Computed values

According to PBEsol, orthorhombic B1 Co1 W1 (Pnma, no. 62) has an electronic DOS in a window of about ±0.4 eV centered on the Fermi energy of 0.435 states/eV per atom.
At the PBEsol level, V_B⁰ (site 2 of 3) in tetragonal B12 La1 Pb1 (P4/mmm, no. 123) (28 atoms per supercell) shows an electronic DOS in a window of about ±0.4 eV centered on the Fermi energy of 0.146 states/eV per atom.
According to PBEsol+U, C_N (site 1 of 2) in beta-dichromium nitride (1 in every 9 substituted) has an electronic DOS in a window of about ±0.4 eV centered on the Fermi energy of 1.015 states/eV per atom.
According to LAK, hexagonal Nb2 Zr1 (P-6m2, no. 187) has an electronic DOS in a window of about ±0.4 eV centered on the Fermi energy of 1.091 states/eV per atom.